r²SCAN gives a phosphorus dopant on an oxygen site (P_O) in quartz (silicon dioxide) (space group P3_221, #154) (net magnetization 1 μB (q = +2), 2 μB (q = +1), metastable geometry for q = +2) (remark: it has rearranged away from the named sites; the spin is unsure; this method missed its lab check) a transition level above valence band (+2/+1) of 0.64 eV and a transition level below conduction band (+2/+1) of 5.97 eV.

scalar-relativistic LDA gives an isolated neutral Nb–Sn atom pair (lowest state identified, spin-unrestricted SCF) (remark: unlike r2SCAN's) a net number of unpaired spins (0.45 Å apart) of 1 and a net number of unpaired spins (1.3 Å apart) of 1.

r2SCAN+rVV10 predicts that a gain peak (mostly the antisymmetric N-H stretch of NH2 bonded to Hf and Si) in the infrared difference spectrum (after less before, reacting groups only, field normal to the surface, 20 cm-1 line width) of the step N-H* + Hf(NMe2)4 → N-Hf(NMe2)3* + HNMe2 on β-Si3N4(0001) with 6.0 NH2/nm² and 6.0 NH/nm² (cell covering 1.5 square nanometres) (remark: not checked against measurements; the product may have lower forms) has an infrared intensity gained (per cell, as that of one line of the same height) of 11 km/mol.

transition-state theory with Eckart tunneling on PW6B95-D3(BJ)//ωB97X-D3(BJ) gives the gas-phase silylation Rh(cod)Cp + SiH4 → Rh(SiH3)(cod) + CpH (cod: 1,5-cyclooctadiene) (remark: not checked against measurements; one step's saddle wasn't found in DFT) a log10 of the rate constant in cm³ molecule⁻¹ s⁻¹ (100 °C, high-pressure limit) of -32.6, a log10 of the rate constant in cm³ molecule⁻¹ s⁻¹ (200 °C, high-pressure limit) of -28.4, a log10 of the rate constant in cm³ molecule⁻¹ s⁻¹ (300 °C, high-pressure limit) of -25.7 and a log10 of the rate constant in cm³ molecule⁻¹ s⁻¹ (400 °C, high-pressure limit) of -23.7.

r2SCAN+rVV10 gives Ge(OMe)4 adsorbed on bare Cu(111) (coverage 1.14 per nm², reacted: split into GeC3H9O3 (on Cu) and CH3O (on Cu), 1 Ge-O bond opened) (remark: this method missed its lab check; other products may be lower) a reactive adsorption energy from the gas (negative if exothermic) of -2.02 eV.

RPBE at r2SCAN's lattice predicts that the platinum-hydrogen pair (Pt_Si–H_i) in Si (silicon) (charge 0, Cs symmetry, local vibrational mode: the 3rd highest of 3, a bend or wag of H across its bond to Pt) has a harmonic wavenumber (64-site cell, one k-point) of 548 cm-1.

TASK gives interstitial O near the a-HfO2/a-InGaZn4O7 interface (3.3 Å into the amorphous InGaZn4O7 from interface 1, bonded to 1 O + 2 Zn at charge 0, bonded to 1 Hf + 3 Zn at charge -2) (remark: one site in one model; the glass itself may hold the carrier; includes a wider rearrangement of the stack; the defect moves or rebonds away from this site; not converged with the cell's size; its depth differs with its charge; the same calculation in HSE06 missed its lab check) a transition level above valence band of amorphous InGaZn4O7 (0/-2) of 0.51 eV.

r²SCAN predicts that an In atom (bonded to 5 O; 3.96 Å from the defect) at an O vacancy (charge +2; the missing O was bonded to 2 In, 1 Ga and 1 Zn; nearest metals Zn at 1.9 Å, In at 2.3 Å, In at 2.5 Å, Ga at 2.5 Å and Ga at 3.6 Å) in amorphous In-Ga-Zn oxide (In:Ga:Zn = 10:1:1) (remark: such values missed their lab check, which had only other elements; a learned potential made the glass) has a quadrupole coupling C_Q of ¹¹⁵In of 242 MHz and a field-gradient asymmetry η of 0.31.

LDA gives non-polar orthorhombic (Pbcn) HfO2 with Sn on 3.12% of the cation sites and uncompensated vacancies on 1.56% of the O sites (no applied stress, one SQS realization with cell contents Hf31SnO63) (remark: not checked against measurements) a shortest edge of the pseudocubic cell of 4.886 Å, a middle edge of the pseudocubic cell of 5.144 Å and a longest edge of the pseudocubic cell of 5.633 Å.

r²SCAN predicts that a Zn atom (bonded to 4 O; 3.55 Å from the defect) at interstitial H (charge +1; as a hydroxyl; nearest metals Zn at 2.4 Å, Zn at 2.6 Å, Zn at 2.9 Å, In at 2.9 Å and In at 3.4 Å) in amorphous In-Ga-Zn oxide (In:Ga:Zn = 1:1:2) (remark: not checked against measurements; a learned potential made the glass; without the cell's charged background, about 0.2 eV higher per unit of positive charge; with the core hole its sign may differ) has an initial-state Zn 1s binding-energy shift (relative to its element's mean in the defect-free film) of 0.04 eV and an initial-state Zn 1s binding-energy shift (relative to the same atom without the defect) of 0.09 eV.

LAK on r2SCAN geometries predicts that a Zn atom (bonded to 4 O; 3.92 Å from the defect) at interstitial H (charge -1; as a hydroxyl; nearest metals Ga at 2.3 Å, Zn at 2.5 Å, In at 2.7 Å, In at 2.8 Å and Zn at 2.8 Å) in amorphous In-Ga-Zn oxide (In:Ga:Zn = 2:1:1) (remark: such values missed their lab check; a learned potential made the glass; it may ionize in a larger cell; metals trap two of the electrons, and in HSE06 such forms are almost never as stable as charge +1; includes a lasting rearrangement of the glass) has a quadrupole coupling C_Q of ⁶⁷Zn of -12.6 MHz.

GGA-PBEsol gives Hf0.5Zr0.5O2 (Pca2₁) doped with Ti at 6.25% of the cation sublattice (epitaxial constraint: polar phase (111), biaxial strain +2%, orientation of lowest energy for this phase, 1 SQS, Hf15Zr15Ti2O64) (remark: not checked against measurements) an energy relative to the polar Pca21 film of 0.0 meV per formula unit.

CCSD(T)//PBE0-D3(BJ) predicts that the gas-phase reaction Al(Me-amd)(C2H5)2 → Al(Me-amd)(C2H5) + C2H5 (Me-amd: N,N'-dimethylacetamidinate) (remark: not checked against measurements) has a reaction enthalpy at 298 K of 332.5 kJ/mol.

transition-state theory with Eckart tunneling on PBE0-D3(BJ)//ωB97X-D3(BJ) predicts that the gas-phase oxidative addition Ru(CO)4 + HCl → RuHCl(CO)4 (remark: the same calculation in ωB97M-V missed its lab check on rates; part of the path wasn't followed, so the barrier may be higher; overstated, as the saddle lies below the reactants; may be far slower at low pressure) has a log10 of the rate constant in cm³ molecule⁻¹ s⁻¹ (100 °C, high-pressure limit) of -11.7, a log10 of the rate constant in cm³ molecule⁻¹ s⁻¹ (200 °C, high-pressure limit) of -12.0, a log10 of the rate constant in cm³ molecule⁻¹ s⁻¹ (300 °C, high-pressure limit) of -12.2 and a log10 of the rate constant in cm³ molecule⁻¹ s⁻¹ (400 °C, high-pressure limit) of -12.3.

scalar-relativistic PBE0 gives an isolated neutral Co–Ge atom pair (classical trajectories on the repulsive branch of the lowest potential curve found, at the stated c.m. energy) (remark: not checked against measurements) a momentum-transfer cross section (at 100 eV) of 3.57 Å², a momentum-transfer cross section (at 300 eV) of 2.25 Å², a momentum-transfer cross section (at 1000 eV) of 1.19 Å² and a momentum-transfer cross section (at 3000 eV) of 0.604 Å².

a collision-limit estimate on ωB97M-V//PBE0-D3(BJ) predicts that the gas-phase reaction ReCp(CO)2(N2) → ReCp(CO)(N2) + CO (remark: not checked against measurements; a ground state's spin is unsure) has a log10 of an upper bound on the high-pressure rate constant in s⁻¹ (200 °C) of -11.5, a log10 of an upper bound on the high-pressure rate constant in s⁻¹ (300 °C) of -6.3 and a log10 of an upper bound on the high-pressure rate constant in s⁻¹ (400 °C) of -2.6.

ωB97M-V//ωB97X-D3(BJ) predicts that the gas-phase dissociation AcOtBu → (CH3)3COCO + CH3 (parent molecule: tert-butyl acetate) (remark: not checked against measurements) has a bond dissociation energy at 0 K of 3.97 eV.

HSE06 on r2SCAN geometries predicts that an In atom (neighbours O at 2.05, 2.13, 2.13, 2.22 and 2.29 Å; nearest metal Ga at 3.27 Å; 2.25 Å from the defect) at an O vacancy (charge +1; the missing O was bonded to 4 In; nearest metals In at 2.2 Å, In at 2.3 Å, In at 2.3 Å, In at 2.4 Å and In at 3.6 Å) in amorphous In-Ga oxide (In:Ga = 3:1) (remark: a learned potential made the glass; it may ionize in a larger cell; this form is never the stable one in HSE06) has a net s spin on the atom (in its PAW sphere) of 0.021 electrons, a net p spin on the atom (in its PAW sphere) of 0.014 electrons and a net d spin on the atom (in its PAW sphere) of 0.006 electrons.

ωB97M-V//ωB97X-D3(BJ) predicts that the gas-phase dissociation SbH2(vinyl)⁻ → SbH(vinyl)⁻ + H (remark: not checked against measurements; the ion is at best metastable) has a dissociation energy at 0 K of 0.89 eV.

optB88-vdW//rev-vdW-DF2 predicts that the decomposition of adsorbed SiI2OCH(CH2N(CH3)2)(CH3) to adsorbed SiIOCH(CH2N(CH3)2)(CH3) and adsorbed I over Ni-terminated δ-Ni2Si(100) (indexed with b < a < c) (remark: not checked against measurements) has a reaction energy (each species adsorbed separately) of -0.45 eV.

LDA predicts that wurtzite Al0.83Sc0.17N with La on 8.33% of the cation sites (stress-free, one quasi-random Al36Sc8La4N48 cell) (remark: the same calculation in r2SCAN+rVV10 missed its lab check) has an electromechanical coupling kt² of 14.9 %.

r²SCAN gives wurtzite Al0.75Sc0.25N with Ca on 6.25% of the cation sites and compensating vacancies on 2.08% of the N sites (stress-free, one quasi-random Al33Sc12Ca3N47 cell) a longitudinal sound speed along c at open circuit of 8.71 km/s.

LDA predicts that Hf0.5Zr0.5O2 (Pca2₁) doped with Ce at 6.25% of the cation sublattice (epitaxial constraint: polar phase (111), biaxial strain +3%, orientation of lowest energy for this phase, 1 SQS, Hf15Zr15Ce2O64) (remark: not checked against measurements) has an energy relative to the polar Pca21 film of 0.0 meV per formula unit.

rev-vdW-DF2 predicts that the dissociation of adsorbed CH3N into adsorbed CH3 and N on the Al/Sc-terminated Al3Sc(111) surface (remark: this method missed its lab check) has an activation barrier from the adsorbed reactant of 1.92 eV.